Computed values

Calculations on SiMe3(OMe) adsorbed on dried amorphous SiO2, with strained, exposed Si and 1.4 free OH per nm² (molecular adsorbate, areal density 0.69 nm⁻²) with CCSD(T)-corrected RPA+rSE//r²SCAN+rVV10 (remark: not checked against measurements; one small patch, and a learned potential made the glass; the surface is metastable, as it has a lower form) yield an Ead (negative values indicate attraction to the surface) of -1.47 eV.